Crystal  Space group  System  Method  Remark  Result
SrCa2Zn2  Cmmm  -  PBEsol  -  E_f -0.17 eV per atom
Mg3Zn5S5Se3  P3m1  As substituting for Se (site 3 of 3), 1 in 12  PBEsol  doubtful: the moment doesn't fit the electron count, so bands are partly filled on this k-mesh  total magnetic moment per cell 0.556 μB; largest local spin magnetic moment μ_spin 0.140 μB
tetragonal AgCd2InSe4  I-42m  zirconium substitutional on indium (ZrIn), 1 of 4 replaced  LDA  doubtful  total magnetic moment per cell 0.180 μB; largest local spin magnetic moment μ_spin 0.145 μB
CdHgTe2  -  (001)-oriented film, ~12 Å thick, indexed on the ordered crystal's axes  HSE06  -  E_vac − E_VBM 5.11 eV
Mn2CoAl  F-43m  Re substituting for Co, 1 in 8  r2SCAN+rVV10  doubtful  ΔE_sub 0.44 eV
HfAlC2  P4/mmm  neutral Al-on-Hf antisite, 32-atom cell  optB88-vdW  -  electronic density of states near the Fermi level (within about 0.4 eV) 0.522 states/eV per atom
La2ZnRhO6  P21/c  (010) surface, 11.3 Å film  r2SCAN  -  computed bandgap energy 0.19 eV
CoCu6Al  R-3m  (11-20) surface, 8.0 Å film  PBEsol  -  surface energy per unit area 1.73 J/m2
YSc3In2N6  P3m1  O substituting for N (site 1 of 6), 1 in 24  r2SCAN  doubtful  ΔE_sub -2.95 eV
rhombohedral Sn6CuAg5  R-3  -  PET-MAD-S 1.6 (machine-learned potential)  -  Debye characteristic temperature from elastic data 143.6 K
Hf6Zn5CoN2  R-3m  far pair  PBEsol  -  electronic density of states near the Fermi level (within about 0.4 eV) 0.553 states/eV per atom; pair interaction energy (negative = attractive) -0.183 eV
tetragonal Ti5PdSb2  I4/mcm  -  PBEsol  -  cell volume per atom 17.3 Å3/atom
rhombohedral HfTeHI  R3m  2D sheet, layer number N = 1  rVV10  doubtful  E_vac − E_VBM 4.50 eV
Bi3InS6  P21/m  (010) surface, 8.0 Å film  HSEsol  -  E_vac − E_VBM 6.12 eV
HfZrTi4N6  P3m1  neutral N interstitial, 48-atom cell  r2SCAN  -  electronic density of states near the Fermi level (within about 0.4 eV) 0.367 states/eV per atom
monoclinic InAlTe3(010) surface  Cc  19.3-Å-thick slab  PBEsol  -  E_vac − E_VBM 4.99 eV
BaGaP2O8  C2/m  Ge substituting for P, 1 in 6  N12  -  electronic density of states near the Fermi level (within about 0.4 eV) 0.799 states/eV per atom
Au4In3Sb3  P3m1  -  r2SCAN  -  computed bandgap energy 0.00 eV
triclinic BiNbO4  -  strontium substitutional on bismuth (SrBi) (6-fold site), dopant: Sr, 12.5%  r2SCAN  -  a-axis lattice constant 5.530 Å; lattice constant b 7.658 Å; c lattice constant 7.933 Å; mean dopant–neighbour distance over the 6 closest atoms 2.513 Å; ΔV_atom/V_atom -0.387 %
trigonal HgGeS  P3m1  -  LDA  -  computed minimum direct band gap 1.458 eV
β-OsP4  P-1  -  MGGAC  -  optical absorption threshold at 10 per micron 2.528 eV; 589 nm reflectivity 37.02 %; optical constant n at 589 nm 4.107; k at 589 nm 0.067; optical constant n at 193 nm 2.631; k at 193 nm 2.971
B20 RuSi  -  platinum substitutional on ruthenium (PtRu), 1 of 16 replaced  AM05  doubtful  total magnetic moment per cell 0.330 μB; largest local spin magnetic moment μ_spin 0.033 μB
trigonal ScTlGeBr6(11-20) surface  P312  14.0-Å-thick slab  HSE06  -  E_vac − E_VBM 7.01 eV
rhombohedral MgCd2ZnS4  R3m  neutral vacancy on the sulfur sublattice (VS) (next to 3 Mg and 1 Zn), 32-atom supercell, referenced to the pure elements  HSE06  doubtful: it includes the strain energy of another functional's geometry  defect formation energy 4.31 eV
cubic TiPdZn2  F-43m  -  MS-B86bl  -  electronic density of states near the Fermi level (within about 0.4 eV) 0.466 states/eV per atom
YbPb  P4/mmm  (110) surface, 7.5 Å film  HISS  doubtful  electronic density of states near the Fermi level (within about 0.2 eV) 0.657 states/eV per atom
D03 Fe3Ge  -  silver substitutional on germanium (AgGe), 1 of 8 replaced  PBEsol  -  ΔE_sub 2.48 eV
monoclinic CoPS(010) surface  P21/c  5.3-Å-thick slab  PBEsol  -  conduction band minimum below the vacuum level 4.86 eV
PbHg3Se4  I-42m  -  r2SCAN  -  electron effective mass 0.25 mₑ
rhombohedral NiAg2Al5(11-20) surface  R3m  4.3-Å-thick slab  r2SCAN  doubtful: the cells may differ in a second way, such as a distortion that only some of them made, so their differences needn't come from the stated change  electronic density of states near the Fermi level (within about 0.2 eV) 0.369 states/eV per atom
tetragonal RuS  P4/nmm  -  vdW-DF2  -  computed bandgap energy 0.00 eV
rhombohedral Cd4Zn3S4Se3  R3m  neutral vacancy on the cadmium sublattice (VCd) (site 1 of 4), periodic cell with 42 atoms  r2SCAN  doubtful: the moment doesn't fit the electron count, so bands are partly filled on this k-mesh  total magnetic moment per cell 1 μB; largest local spin magnetic moment μ_spin 0.457 μB